Computed values

1. Pb2PoS (space group #166): r²SCAN volume 31.8 A^3/atom
2. CuGa2RhS5 (space group P21/m): r2SCAN+rVV10 E_form -0.71 eV per atom
3. LiZrON (space group #59): r2SCAN+rVV10 volume 10.8 A^3/atom
4. CrVSiO5 (space group #15): r²SCAN shear modulus 98 GPa, Young's modulus (Y) 253 GPa
5. Pd2S (space group I41/amd): r2SCAN+rVV10 E_form -0.29 eV per atom
6. PdGaS3 (space group #13): r2SCAN+rVV10 net spin moment 0.00 μB per atom
7. Cu2FeGa3O7 (space group #160): r2SCAN+U+rVV10 largest site-resolved magnetic moment 3.59 μB, magnetic polarization J 0.00 T, energy of the lowest non-ferromagnetic order relative to the ferromagnetic state -394 meV per magnetic atom
8. TaFe4 (space group I4/mmm): r²SCAN volume 12.8 A^3/atom